Calculated properties

1. Be2 S3 Se2 Zn3 in R3m: PBE+D3 average electron effective mass 0.22 m0
2. Co1 Cr2 Ga1 in Fm-3m, at 1.5 GPa: DFT (PBE) cell length a 5.891 Å, D_calc 7.559 g/cm^3, ⟨dNN⟩ 2.551 Å, shortest Co nearest-neighbour distance 2.551 Å, distance from Co to its farthest first-shell neighbor 2.551 Å, relative volume variation -0.953 %
3. MgZnCl4 in P2/m: PBE+D3(BJ) bulk elastic modulus 24 GPa
4. RbKCa2F6 in Fm-3m, +3% uniaxial strain along [001]: r2SCAN meta-GGA average volume per atom 17.9 Å³ per atom
5. ordered Zn0.5Cd0.5Ga2O4 in F-43m: DFT (PBEsol) average volume per atom 10.9 Å³ per atom
6. Al1 Fe1 O6 Sc2 in C2/m: HSE06 hybrid DFT (remark: doubtful) magnetic moment per atom 0.19 Bohr magnetons per atom
7. D0a TaNi3, -3.6% uniaxial strain along [010], other dimensions held: DFT (PBE) electronic density of states near the Fermi level (within about 0.2 eV) 0.587 states/eV per atom, strain energy per atom 21.51 meV atom⁻¹, uniaxial tensile stress (negative in compression) -16.16 GPa
8. NiAs-type MnSe, +1% biaxial strain in the (0001) plane: DFT (PBE) cell length a 3.822 Å, c 6.113 Å, D_calc 5.750 g/cm^3, ⟨dNN⟩ 2.684 Å, shortest Mn nearest-neighbour distance 2.684 Å, distance from Mn to its farthest first-shell neighbor 2.684 Å; vs expt.: unstrained MnSe (NiAs type, P63/mmc): a = 3.87, c = 6.3 Å (powder, 4.2 K, neutron diffraction); unstrained MnSe (α, NaCl type, Fm-3m): density 5.456 g/cm³ (X-ray lattice constant)
9. YCuS2O8 in Amm2: DFT-LDA cell length a 6.001 Å, cell length b 6.837 Å, c 7.306 Å, D_calc 3.818 g/cm^3, ⟨dNN⟩ 1.561 Å
10. Al2 Ni1 in P-3m1, -2.4% uniaxial strain along [0001]: EAM (force field) average volume per atom 13.3 Å³ per atom
11. Re1 S2 Te2 Ti1 in P-6m2: DFT-LDA electronic density of states near the Fermi level (within about 0.2 eV) 0.777 states/eV per atom, degree of spin polarisation around EF 10.65 %, highest spin moment of any atom 0.351 μB
12. Hf4Ti2CN5 in P-3m1: PW91 average volume per atom 11.3 Å³ per atom